Simulation summary

Compound; System; Functional; Remark; Zr 3d binding energy relative to gas-phase ZrF₄ (solid referenced to the Fermi level, gas to the vacuum level) [eV]
MIM structure with a monoclinic ZrO₂(010) dielectric and TiN(001) electrodes; "Zr atom (bonded to 5 O at 1.94 to 2.24 Å; 3.1 Å into the monoclinic ZrO2(010) from the electrode's outer plane) in a stack"; LAK ΔSCF on r2SCAN geometries; "atoms' shifts narrowly missed their lab check; one small model of the interface; the stack has a lower, rebuilt form; the stack's own moments are left out; a final state screened by an electron from the metal, up to 1 eV under the poorly screened one; the oxide's binding energies are probably too high"; -9.01